Computed values

the gas-phase reaction SiF3(acac) → SiF2(acac) + F, acac: acetylacetonato / PBE0-D3(BJ) / DH_298 (bond dissociation enthalpy) 472.2 kJ mol⁻¹ / ΔS$_{rxn}$ at 298 K and 1 bar 133 J/(mol K)
gas-phase reaction InMe3(NH2Me) → InMe3 + MeNH2 / PBE0-D3(BJ) (remark: this method missed its lab check) / DH_298 (bond dissociation enthalpy) 69.2 kJ mol⁻¹ / ΔS$_{rxn}$ at 298 K and 1 bar 151 J/(mol K)
gas-phase reaction SnMe2Cl2 → SnMeCl2 + Me / ωB97M-V//PBE0-D3(BJ) / DH_298 (bond dissociation enthalpy) 286.9 kJ mol⁻¹ / G(products) − G(reactants) at 298 K and 1 bar 239 kJ mol⁻¹ / G(products) − G(reactants) at 500 K and 1 bar 205 kJ mol⁻¹ / G(products) − G(reactants) at 700 K and 1 bar 171 kJ mol⁻¹
gas-phase reaction FeCl → Fe + Cl / CCSD(T)//PBE0-D3(BJ) (remark: a ground state's spin is unsure; a large T1 diagnostic) / DH_298 (bond dissociation enthalpy) 290.2 kJ mol⁻¹
gas-phase reaction La(allyl)3 → La(allyl)2 + allyl / ωB97M(2)//PBE0-D3(BJ) (remark: not checked against measurements) / DH_298 (bond dissociation enthalpy) 298.9 kJ mol⁻¹
gas-phase reaction CrO2Me2 → CrO2Me + Me / CCSD(T)//PBE0-D3(BJ) (remark: a large T1 diagnostic; the program warned about an electronic state) / DH_298 (bond dissociation enthalpy) 244.5 kJ mol⁻¹
the gas-phase reaction La(OH)3 → La(OH)2 + OH / ωB97M(2)//PBE0-D3(BJ) (remark: not checked against measurements) / DH_298 (bond dissociation enthalpy) 500.9 kJ mol⁻¹
the gas-phase reaction AsF3 → AsF2 + F / ωB97M-V//PBE0-D3(BJ) / DH_298 (bond dissociation enthalpy) 482.9 kJ mol⁻¹ / G(products) − G(reactants) at 298 K and 1 bar 439 kJ mol⁻¹ / G(products) − G(reactants) at 500 K and 1 bar 410 kJ mol⁻¹ / G(products) − G(reactants) at 700 K and 1 bar 380 kJ mol⁻¹
gas-phase reaction SiMe3(OSiH3) → SiMe2(OSiH3) + Me / r2SCAN-D4//PBE0-D3(BJ) / DH_298 (bond dissociation enthalpy) 363.5 kJ mol⁻¹
the gas-phase reaction Co(CO)2(NO)(PMe3) → Co(CO)2(NO) + PMe3 / ωB97M(2)//PBE0-D3(BJ) (remark: this method missed its lab check; the functionals disagree widely; far from the other functionals) / DH_298 (bond dissociation enthalpy) 297.6 kJ mol⁻¹
gas-phase reaction AsMe2(NHtBu) → AsMe2 + NHtBu / ωB97M(2)//PBE0-D3(BJ) (remark: not checked against measurements) / DH_298 (bond dissociation enthalpy) 275.9 kJ mol⁻¹
gas-phase reaction ZrCl4(NH3) → ZrCl4 + NH3 / ωB97M(2)//PBE0-D3(BJ) (remark: not checked against measurements) / DH_298 (bond dissociation enthalpy) 93.5 kJ mol⁻¹
gas-phase reaction PCl → P + Cl / PBE0-D3(BJ) / DH_298 (bond dissociation enthalpy) 339.4 kJ mol⁻¹ / ΔS$_{rxn}$ at 298 K and 1 bar 92 J/(mol K)
the gas-phase reaction Y(MeCp)3 → Y(MeCp)2 + MeCp / PBE0-D3(BJ) (remark: not checked against measurements) / DH_298 (bond dissociation enthalpy) 375.5 kJ mol⁻¹ / ΔS$_{rxn}$ at 298 K and 1 bar 212 J/(mol K)
gas-phase reaction ReCp(CO)2(NMe3) → ReCp(CO)2 + NMe3 / r2SCAN-D4//PBE0-D3(BJ) (remark: not checked against measurements) / DH_298 (bond dissociation enthalpy) 173.0 kJ mol⁻¹
gas-phase reaction InMe2(hmds) → InMe2 + hmds, hmds: bis(trimethylsilyl)amido / ωB97M-V//PBE0-D3(BJ) (remark: not checked against measurements) / DH_298 (bond dissociation enthalpy) 353.4 kJ mol⁻¹ / G(products) − G(reactants) at 298 K and 1 bar 289 kJ mol⁻¹ / G(products) − G(reactants) at 500 K and 1 bar 245 kJ mol⁻¹ / G(products) − G(reactants) at 700 K and 1 bar 200 kJ mol⁻¹
gas-phase reaction GeEtCl3 → GeEtCl2 + Cl / PBE0-D3(BJ) / DH_298 (bond dissociation enthalpy) 385.7 kJ mol⁻¹ / ΔS$_{rxn}$ at 298 K and 1 bar 140 J/(mol K)
gas-phase reaction SnPhCl3 → SnCl3 + Ph / ωB97M-V//PBE0-D3(BJ) (remark: not checked against measurements) / DH_298 (bond dissociation enthalpy) 320.2 kJ mol⁻¹ / G(products) − G(reactants) at 298 K and 1 bar 267 kJ mol⁻¹ / G(products) − G(reactants) at 500 K and 1 bar 229 kJ mol⁻¹ / G(products) − G(reactants) at 700 K and 1 bar 192 kJ mol⁻¹
gas-phase reaction GeMe3(acac) → GeMe3 + acac, acac: acetylacetonato / PBE0-D3(BJ) (remark: not checked against measurements) / DH_298 (bond dissociation enthalpy) 312.6 kJ mol⁻¹ / ΔS$_{rxn}$ at 298 K and 1 bar 195 J/(mol K)
gas-phase reaction Mg(acac)2(PMe3) → Mg(acac)2 + PMe3, acac: acetylacetonato / PBE0-D3(BJ) (remark: not checked against measurements) / DH_298 (bond dissociation enthalpy) 41.4 kJ mol⁻¹ / ΔS$_{rxn}$ at 298 K and 1 bar 138 J/(mol K)
gas-phase reaction MoCl4(OH) → MoCl3(OH) + Cl / PBE0-D3(BJ) / DH_298 (bond dissociation enthalpy) 217.0 kJ mol⁻¹ / ΔS$_{rxn}$ at 298 K and 1 bar 142 J/(mol K)
the gas-phase reaction BCl3(OMe2) → BCl3 + Me2O / ωB97M(2)//PBE0-D3(BJ) (remark: this method missed its lab check) / DH_298 (bond dissociation enthalpy) 56.0 kJ mol⁻¹
gas-phase reaction SnMe3(NiPr2) → SnMe3 + NiPr2 / r2SCAN-D4//PBE0-D3(BJ) (remark: not checked against measurements) / DH_298 (bond dissociation enthalpy) 228.4 kJ mol⁻¹
gas-phase reaction ClF3 → ClF2 + F / ωB97M-V//PBE0-D3(BJ) (remark: not checked against measurements) / DH_298 (bond dissociation enthalpy) 198.0 kJ mol⁻¹ / G(products) − G(reactants) at 298 K and 1 bar 156 kJ mol⁻¹ / G(products) − G(reactants) at 500 K and 1 bar 127 kJ mol⁻¹ / G(products) − G(reactants) at 700 K and 1 bar 98 kJ mol⁻¹